Calculated properties

At the r²SCAN level, elpasolite dipotassium sodium aluminum hexafluoride shows a 1D u$_{rms}$(K) at 0 K of 0.060 Å, a 1D u$_{rms}$(Na) at 0 K of 0.058 Å, a 1D u$_{rms}$(Al) at 0 K of 0.045 Å and a 1D u$_{rms}$(F) at 0 K of 0.067 Å.
According to r²SCAN, Sr10(PO4)6S (space group P-3) has a 1D u$_{rms}$(Sr) at 0 K of 0.042 Å, a 1D u$_{rms}$(P) at 0 K of 0.042 Å, a 1D u$_{rms}$(O) at 0 K of 0.063 Å and a 1D u$_{rms}$(S) at 0 K of 0.054 Å.
At the r²SCAN+U level, VCr$_{2}$InO$_{6}$ (space group R3, No. 146) shows a 1D u$_{rms}$(In) at 0 K of 0.032 Å, a 1D u$_{rms}$(Cr) at 0 K of 0.035 Å, a 1D u$_{rms}$(V) at 0 K of 0.037 Å and a 1D u$_{rms}$(O) at 0 K of 0.052 Å.
According to r²SCAN, double perovskite ReBa$_{2}$LiO$_{6}$ (space group Fm$\bar{3}$m, No. 225) has a 1D u$_{rms}$(Li) at 0 K of 0.099 Å, a 1D u$_{rms}$(Ba) at 0 K of 0.037 Å, a 1D u$_{rms}$(Re) at 0 K of 0.028 Å and a 1D u$_{rms}$(O) at 0 K of 0.060 Å.
At the r²SCAN level, ReKF$_{8}$ (space group P4/nmm, No. 129) shows a 1D u$_{rms}$(K) at 0 K of 0.072 Å, a 1D u$_{rms}$(Re) at 0 K of 0.036 Å and a 1D u$_{rms}$(F) at 0 K of 0.074 Å.
According to r²SCAN, SrNiSi3 (space group I4mm) has a 1D u$_{rms}$(Sr) at 0 K of 0.039 Å, a 1D u$_{rms}$(Ni) at 0 K of 0.040 Å and a 1D u$_{rms}$(Si) at 0 K of 0.052 Å.
At the r²SCAN level, Al$_{2}$CaAs$_{2}$ (space group R$\bar{3}$m, No. 166) shows a 1D u$_{rms}$(Ca) at 0 K of 0.053 Å, a 1D u$_{rms}$(Al) at 0 K of 0.054 Å and a 1D u$_{rms}$(As) at 0 K of 0.042 Å.
At the r²SCAN level, ζ-dimanganese nitride shows a 1D u$_{rms}$(Mn) at 0 K of 0.042 Å and a 1D u$_{rms}$(N) at 0 K of 0.056 Å.
At the r²SCAN level, antifluorite magnesium methanide shows a 1D u$_{rms}$(Mg) at 0 K of 0.054 Å and a 1D u$_{rms}$(C) at 0 K of 0.058 Å.
According to r²SCAN, CsBO2 (space group R-3c) has a 1D u$_{rms}$(Cs) at 0 K of 0.050 Å, a 1D u$_{rms}$(B) at 0 K of 0.063 Å and a 1D u$_{rms}$(O) at 0 K of 0.072 Å.
According to r²SCAN, Co1 Dy1 In5 (space group P4/mmm) has a 1D u$_{rms}$(Dy) at 0 K of 0.033 Å, a 1D u$_{rms}$(Co) at 0 K of 0.044 Å and a 1D u$_{rms}$(In) at 0 K of 0.040 Å.
At the r²SCAN level, LaCu3O4 (space group Pm-3n) shows a 1D u$_{rms}$(La) at 0 K of 0.032 Å, a 1D u$_{rms}$(Cu) at 0 K of 0.042 Å and a 1D u$_{rms}$(O) at 0 K of 0.059 Å.